Calculated properties

formula, space group, system, theory, remark, result, experimental value
ordered Hf0.5Ti0.5GeO4, Cmmm, -, DFT (r2SCAN), -, bulk modulus B 241 GPa, -
YZn3InO6, R3m, on the lattice of ScZn3InO6, DFT (r2SCAN), doubtful, mean clamped-ion dielectric constant 4.346; static refractive index n(0) averaged over directions 2.085, -
Rb2CsTeF, P4/mmm, -, PBEsol+D3, -, "calculated direct gap Eg,dir 2.067 eV", -
Ti3NbRu4, P4/mmm, -, PET-OMat-S (machine-learned potential), -, bulk modulus B 212 GPa, -
Mg2PbSnS4, P2/m, -, rMS-RPBEl, doubtful: it includes the strain energy of another functional's geometry, ΔEf -0.82 eV/atom, -
V2ZnO6, Amm2, -, DFT (r2SCAN), -, lattice parameter along the a axis 5.144 Å; lattice parameter b 5.379 Å; lattice parameter c 9.646 Å; theoretical density 3.276 g/cc; ⟨dNN⟩ 1.746 Å; minimum distance from V to its nearest neighbors 1.570 Å, "V2ZnO6 (C2): density = 4.38 g/cm³ (single crystal, X-ray density)"
SnMg, P-6m2, -, DFT-PBEsol, -, cell volume per atom 23.8 Å³/atom, -
LuInOSe2, P4/nmm, -, hybrid DFT (HSE06), -, "calculated direct gap Eg,dir 1.478 eV", -
AlAgS2, P3m1, -, MACE-MPA-0+D3(BJ) (machine-learned potential), -, frequency of the lowest Γ-point optical mode (negative values denote imaginary frequencies) 41.88 cm⁻¹, -
Sr3Ba3AsP2Br3, Cm, -, r2SCAN+D3(BJ)-ATM, -, highest zone-center phonon frequency of the computed cell 233.2 cm⁻¹; ΔH_mix relative to BaSrPBr (R3m) and BaSrAsBr (R3m) 0.542 meV atom⁻¹, -
CuYIn, P63/mmc, -, DFT (LDA), -, ΔEf -0.44 eV/atom, -
B3 BeS, -, ε_biax = +2% in the (110) plane, QSGW, -, calculated E_gap 4.93 eV, unstrained BeS (F-43m): band gap = 5.5 eV
Y2S3, Fddd, -, hybrid DFT (HSE06), without LO-TO splitting, highest Γ-point phonon frequency 329 cm⁻¹, -
AlB2-type YSi2, -, +1.2% axial strain in the [1-100] direction, DFT (LDA), -, mean density of states in a window of roughly ±0.2 eV centred on EF 0.568 states/eV per atom; average Fermi velocity 6.917 10⁵ m/s; stress along the uniaxial loading direction (positive for tension) -1.431 GPa, -
CuBa2SeO6, Fm-3m, -, DFT (r2SCAN), -, net magnetization 0.10 μB per atom, -
Ag5Ge, C2/m, -, DFT (r2SCAN), -, calculated E_gap 0.00 eV, -
Ni5In, P-62m, -, SevenNet-0 (machine-learned potential), -, frequency of the lowest Γ-point optical mode (negative values denote imaginary frequencies) 124.0 cm⁻¹, -
Ta5Si, R-3m, -, DFT (r2SCAN), -, cell volume per atom 17.7 Å³/atom, -
TaVSi, P4/nmm, -, SCAN, -, ΔEf -0.20 eV/atom, -
Sn4AuPdMg2Ba4, Imm2, -, DFT-PBEsol, -, cell volume per atom 31.7 Å³/atom, -
ordered W0.4Mo0.6, Fmmm, -, PET-OMat-S (machine-learned potential), -, cell volume per atom 15.9 Å³/atom, -
AlGaS3, R3c, -, PET-OMAD-S (machine-learned potential), -, cell volume per atom 17.5 Å³/atom, -
ordered W0.5Mo0.5Pt, Pmmm, -, vdW-DF2, -, cell volume per atom 16.8 Å³/atom, -
TeAsI, P63mc, -, rVV10, -, elastic constant C13 15.33 GPa; elastic constant C33 35.95 GPa; elastic constant C44 12.10 GPa; polycrystalline Poisson's ratio ν (Hill average) 0.270, -